Calculated properties

According to PBEsol, CeCdPO in R-3m (on the lattice of CeZnPO) has an average nearest-neighbor distance of 2.363 Å and an average distance from the Cd site to its 4 nearest neighbors of 2.557 Å.